Computed values

Q: What does PBEsol give for monoclinic BiCeO2Te (No. 11)?
A: The reflectance at 589 nm is 34.12 %, the refractive index at 589 nm is 3.720, the extinction coefficient at 589 nm is 0.555, the refractive index at 193 nm is 1.639 and the extinction coefficient at 193 nm is 1.692.

Q: What does PBEsol give for Pb2SnZnSe4 (P4/mmm) (on the lattice of Pb2SnZnS4)?
A: The reflectance at 589 nm is 57.81 %, the refractive index at 589 nm is 4.572, the extinction coefficient at 589 nm is 3.508, the refractive index at 193 nm is 1.137 and the extinction coefficient at 193 nm is 1.963.

Q: What does PBEsol give for cubic PdCoAs (No. 216)?
A: The reflectance at 589 nm is 40.25 %, the extinction coefficient at 589 nm is 2.101 and the extinction coefficient at 193 nm is 1.372.

Task: estimate the r2SCAN result for tetragonal AlCo4Ti5 (No. 123).
Answer: reflectance at 589 nm 49.21 %, refractive index at 589 nm 4.160, extinction coefficient at 589 nm 2.478, refractive index at 193 nm 1.217 and extinction coefficient at 193 nm 2.228

Q: What does r2SCAN give for trigonal AlGaNSb (No. 156)?
A: The reflectance at 589 nm is 15.22 %, the refractive index at 589 nm is 2.057, the extinction coefficient at 589 nm is 0.600, the refractive index at 193 nm is 1.557 and the extinction coefficient at 193 nm is 2.366.

Task: estimate the HSE06+BSE result for CaBPO5 (P3221).
Answer: reflectance at 589 nm 7.255 % and refractive index at 589 nm 1.737

Task: estimate the r2SCAN result for FeV2Si2 (P4/mbm) (remark: doubtful: two programs disagree under PBEsol).
Answer: reflectance at 589 nm 50.69 % and extinction coefficient at 589 nm 2.887

Q: What does PBEsol give for tetragonal InLi8 (No. 139) (keeping the Li8Ag lattice)?
A: The reflectance at 589 nm is 80.78 %, the refractive index at 589 nm is 0.621, the extinction coefficient at 589 nm is 3.208, the refractive index at 193 nm is 0.439 and the extinction coefficient at 193 nm is 1.141.

Q: What does r2SCAN+D3(BJ) give for monoclinic AuAgS2 (No. 12) (+0.75% (010) biaxial strain)?
A: The reflectance at 589 nm is 42.69 %, the refractive index at 589 nm is 2.971, the extinction coefficient at 589 nm is 2.228, the refractive index at 193 nm is 1.918 and the extinction coefficient at 193 nm is 2.059.

Task: estimate the r2SCAN result for Nb5W4Co (P4/mmm).
Answer: reflectance at 589 nm 60.29 %, refractive index at 589 nm 2.959, extinction coefficient at 589 nm 3.759, refractive index at 193 nm 1.148 and extinction coefficient at 193 nm 3.257

Q: What does PBEsol give for Ge3Si3C2 (Pmm2) (-3.6% uniaxial strain along [001], other dimensions held)?
A: The reflectance at 589 nm is 36.71 %, the refractive index at 589 nm is 4.003, the extinction coefficient at 589 nm is 0.520, the refractive index at 193 nm is 1.312 and the extinction coefficient at 193 nm is 2.937.

Q: What does SCAN+rVV10 give for tetragonal Mn3Zr5 (No. 123)?
A: The reflectance at 589 nm is 51.89 %, the refractive index at 589 nm is 3.917, the extinction coefficient at 589 nm is 2.896, the refractive index at 193 nm is 0.898 and the extinction coefficient at 193 nm is 2.633.

Task: estimate the rev-vdW-DF2 result for ZrS2 (P63/mmc).
Answer: reflectance at 589 nm 24.48 %, refractive index at 589 nm 2.540, extinction coefficient at 589 nm 0.960, refractive index at 193 nm 1.935 and extinction coefficient at 193 nm 2.015
Measurements on ZrS2 (P-3m1) find a refractive index of 1.74 (at 589 nm, least principal value).

Task: estimate the OFR2 result for monoclinic SbTeSe3 (No. 11) (6 GPa).
Answer: reflectance at 589 nm 60.16 %, refractive index at 589 nm 4.646, extinction coefficient at 589 nm 3.844, refractive index at 193 nm 1.007 and extinction coefficient at 193 nm 1.698

Task: estimate the TPSS result for TaRhAu (I4mm) (-3.6% biaxial strain in the (001) plane).
Answer: reflectance at 589 nm 45.91 %, refractive index at 589 nm 4.628, extinction coefficient at 589 nm 1.597, refractive index at 193 nm 1.730 and extinction coefficient at 193 nm 2.373

Task: estimate the r2SCAN result for monoclinic Al5NiWTi (No. 3) (+1.5% [010] uniaxial strain).
Answer: reflectance at 589 nm 47.82 %, refractive index at 589 nm 3.513, extinction coefficient at 589 nm 2.562, refractive index at 193 nm 1.729 and extinction coefficient at 193 nm 2.885